MgBCH [Pca21] was studied in r²SCAN, where its formation energy equals -0.22 eV/atom.
Within r²SCAN, Al₃Os₂Fe₄Ta₃ [I4/mmm, tetragonal] is found to have a formation energy of -0.39 eV/atom.
CaCdO2 [I41/amd] was studied in r²SCAN, where its formation energy equals -2.25 eV/atom.
Within r²SCAN, TiNaRbO₃ [C2/c, monoclinic] is found to have a formation energy of -2.67 eV/atom.